compound, space group, case, theory, remark, result
3C-SiC, -, "N_i, net spin 1 μB at charge +2 and 0 μB at charge +1", HSE06, the spin is unsure, charge-state transition level (+2/+1) referenced to the VBM 0.41 eV; charge-state transition level (+2/+1) under the CBM 1.82 eV
B-Nb2O5, C2/c, "Au on Nb's site, with the pure elements as reservoirs", rev-vdW-DF2 with HSE06 band edges, not checked against measurements, defect formation energy at mid-gap 11.21 eV; lowest-formation-energy charge state at midgap 0.00 e
Ru_Sc substitutional defect at the Al3Sc(111)/Ti(0001) coincidence-lattice interface, -, "one solute atom per 0.87 nm², matched at 1:4 surface cells, rotated by 0°, Ti strained by -1.6% and -1.6%", RPBE, "the same calculation in r2SCAN missed its lab check; an idealized interface, with no sites tried inside the Ti; the conductor would break within itself first", "solute-induced change in the work of separation per solute atom in the Rice-Wang model, solute on the Ti side after fracture (negative = embrittling) 2.10 eV"
GaAs (F-43m) with F on 6.25% of the As sites (1.4×10²¹ cm⁻³), -, "periodic array of neutral dopants, at the undoped r2SCAN lattice, site symmetry mm2, no spin-orbit coupling", LAK on r2SCAN geometries, not checked against measurements; the host is distorted throughout the cell, "VBM energy of the doped crystal relative to the pristine VBM, after alignment at the host cores -0.167 eV; valence-band-edge spectral weight after doping 75 %; fluorine character of the valence band edge 0.7 %; ΔE_C on doping (host-core aligned) 0.069 eV; CBM spectral weight 50 %; fraction of the conduction band edge state on fluorine 0.3 %"
HfO2, #29, "C_O–H_i complex, charge +1, at a 3-fold site of O, C1 symmetry, local vibrational mode: the 3rd highest of 4, a bend or wag of H across its bond to C", r2SCAN, -, harmonic vibrational frequency 885 cm⁻¹; harmonic frequency with ¹³C substituted for ¹²C at the defect C atom 873 cm⁻¹
wurtzite ZnO, -, "Pt_Zn, charge -1, 1 unpaired electron, Pt relaxed off the site", r2SCAN, -, d(Pt–O) for the 2 closest O neighboring Pt or its starting site 2.05 Å; spring constant for stretching between platinum and each of the 2 closest oxygen atoms adjacent to it or to its initial position 10.9 eV/Å²; distance r(Pt–O) to the 3rd nearest of the O atoms adjacent to Pt or to its site before relaxation 2.36 Å; radial force constant for the 3rd shortest Pt–O contact (counting O atoms neighbouring Pt or its unrelaxed site) 1.8 eV/Å²; platinum–oxygen separation for the 4th closest O in the combined coordination environment of Pt and its unrelaxed site 2.83 Å; radial force constant for the 4th shortest Pt–O contact (counting O atoms neighbouring Pt or its unrelaxed site) 0.7 eV/Å²
ordered Hf0.5Zr0.5O2, #7, "V_O–H_i complex, on the O site with 2 Hf + 2 Zr neighbours at a mean 2.19 Å, net spin 1 μB at charge 0 and 0 μB at charge -1, in a metastable form at charge 0", HISS, one charge is never the lowest (negative U); one vibration describes it poorly; such values missed their lab check, "Huang–Rhys factor in charge state 0, starting from the geometry of charge state -1 28; effective vibrational energy ħΩ of the charge 0 state along the 0/-1 configuration coordinate 36 meV; Huang–Rhys factor in charge state -1, starting from the geometry of charge state 0 24; effective vibrational energy ħΩ of the charge -1 state along the 0/-1 configuration coordinate 36 meV"
thermal ALD of Ni on Ni(111) using Ni(CO)4 and (CH3)3CNH2, -, "doses: 10 Pa for 2 s then 100 Pa for 10 s, with 5 s purges", a mean-field microkinetic model on optB88-vdW//rev-vdW-DF2 (worse than guessing on published processes), "this model missed its lab check; the model has no sink for the precursor's carbon, so any that stays limits growth; unlimited, CVD-like growth from an endless supply of gas, with solid C favoured", net Ni gain per ALD cycle at a substrate temperature of 100 °C 10 atoms/nm²; net Ni gain per ALD cycle at a substrate temperature of 200 °C 390 atoms/nm²; net Ni gain per ALD cycle at a substrate temperature of 300 °C 19000 atoms/nm²
isolated slab with 6 metal-atom layers built from bulk P42/nmc Hf0.5Zr0.5O2 in the (101) orientation, -, "indexed on a 3.6 × 3.6 × 5.2 Å cell, Hf and Zr in alternate planes, with 2 H2O taken up on each face, doped with 1 La for Hf and 1 interstitial H per 45 Å² cell, dopants in the second cation layer at the face with the higher vacuum level before doping", r2SCAN on r2SCAN+rVV10 geometries, not checked against measurements, "E_sol (from H2O and hexagonal La2O3, releasing m-HfO2) -0.603 eV per La"
Si2CN4, #41, Mo_C, r2SCAN, -, "net atomic charge of Mo from Bader analysis, defect charge state +2 2.20 e; net atomic charge of Mo from Bader analysis, defect charge state +1 1.98 e; net atomic charge of Mo from Bader analysis, defect charge state 0 1.66 e; net atomic charge of Mo from Bader analysis, defect charge state -1 1.83 e; net atomic charge of Mo from Bader analysis, defect charge state -2 2.03 e; net atomic charge of Mo from Bader analysis, defect charge state -3 1.88 e"
amorphous gallium zinc oxide with an atomic Ga:Zn ratio of 1:5, -, "O atom (neighbours Ga at 1.79 Å (which has 4 O), Ga at 1.83 Å (4 O), Zn at 2.12 Å (5 O)), defect-free, quenched sample 5, 1 eV broadening, energy scale calibrated to ZnO's measured peak", r2SCAN with half a core hole, such values missed their lab check; a learned potential made the glass, "O K-edge XANES onset energy at σ = 0.25 Mb 532.30 eV; intensity-weighted mean energy of the O K-edge absorption (528–548 eV) 539.31 eV; E_peak (O K-edge XAS, peak 1 of 3) 534.6 eV; photon energy of O K-edge absorption peak 2 of 3 538.5 eV; O K-edge XAS peak energy E_peak (3rd of 3) 545.9 eV"
SiH4* + Br* → SiH3* + HBr* on Si-terminated NbSi2(10-12) with a Br precoverage of 6.5 per nm², -, 1.53 nm² cell, rev-vdW-DF2, "the barrier may be too high, as the path starts above the reactants' lowest state; the surface itself rearranges; the layer rearranges into a higher form than its reference, and a lower one may exist", "Si–H distance in the transition state, breaking bond 1.99 Å; transition-state H–Br distance for the bond being formed 1.73 Å; rigid-slab imaginary frequency at the first-order saddle point, given as a positive number 485 cm⁻¹; net QTAIM charge on the adsorbate in the transition state -0.18 e; zero-point energy correction to the forward activation energy -0.11 eV"